- (010)-oriented AuPd5 surface (space group C2/m, No. 12), t_film = 16.6 Å: r2SCAN surface energy σ 1.76 J m⁻²
- (001)-oriented GaNa5Ge2 surface (space group P21/m, No. 11), t_film = 8.1 Å: PBEsol surface energy σ 0.30 J m⁻²
- (100)-oriented Ru2V5 surface (space group C2/m, No. 12), t_film = 9.3 Å: optB88-vdW (remark: doubtful: it includes the strain energy of another functional's geometry) surface energy σ 3.26 J m⁻²
- Ca4Au5In (space group P4/mmm), (110) surface, 10.1 Å film: HISS (remark: doubtful: it includes the strain energy of another functional's geometry) surface energy σ 0.56 J m⁻²
- (010)-oriented Au5PdCa6 surface (space group Cmmm, No. 65), t_film = 22.6 Å: HISS (remark: doubtful: it includes the strain energy of another functional's geometry) surface energy σ 0.63 J m⁻²
- (100)-oriented GaMgAs surface (space group C2, No. 5), t_film = 3.7 Å: HSE12s (remark: doubtful: it includes the strain energy of another functional's geometry) surface energy σ 0.48 J m⁻²
- Ti3AsSe3 (space group P63/m), (10-10) surface, 8.5 Å film: PET-OMat-S (machine-learned potential) surface energy σ 0.92 J m⁻²
- (001)-oriented MoGaO4F surface (space group P4/nmm, No. 129), t_film = 8.0 Å: SCAN+rVV10 (remark: doubtful: it includes the strain energy of another functional's geometry) surface energy σ 0.44 J m⁻²
- (10-11)-oriented Ag2Pt3 surface (space group R-3m, No. 166), t_film = 9.6 Å: rev-vdW-DF2 (remark: doubtful: it includes the strain energy of another functional's geometry) surface energy σ 1.84 J m⁻²
- NiSn4 (space group P4/nbm), (100) surface, 6.3 Å film: r2SCAN (remark: doubtful) surface energy σ 0.34 J m⁻²
- (010)-oriented Cu2MgSiSSe3 surface (space group Cm, No. 8), t_film = 4.0 Å: SCAN+rVV10 (remark: doubtful: it includes the strain energy of another functional's geometry) surface energy σ 0.58 J m⁻²
- (100)-oriented RhLaMgSi2 surface (space group I-4m2, No. 119), t_film = 8.2 Å: PBEsol surface energy σ 1.47 J m⁻²
- (100)-oriented NiVBaP2 surface (space group I-4m2, No. 119), t_film = 3.9 Å: PBEsol surface energy σ 1.27 J m⁻²
- (11-20)-oriented CoFeLa2O6 surface (space group R-3, No. 148), t_film = 5.4 Å: PET-OMat-S+D3(BJ) (machine-learned potential) surface energy σ 1.21 J m⁻²
- Ga2BN2P (space group Imm2), (100) surface, 8.0 Å film: r²SCAN+rVV10 surface energy σ 1.47 J m⁻²
- AgCu2Al4 (space group R-3m), (0001) surface, 15.3 Å film: SG4 (remark: doubtful: it includes the strain energy of another functional's geometry) surface energy σ 0.96 J m⁻²